Computed values

Cu2La3Zn7 (space group #12), (100) surface, film thickness 8.8 Å
functional: DFT-r2SCAN
mean nearest-neighbour distance: 2.663 Å
z_max − z_min of the slab's atomic positions: 7.583 Å
minimum nearest-neighbour distance: 2.418 Å